compound	space group	method	static permittivity
Ho2Zn(SO4)2(TeO3)2	No. 2	DFT (r2SCAN)	9.2
Hf2Ni2AlBi	No. 122	DFT (r2SCAN)	25.6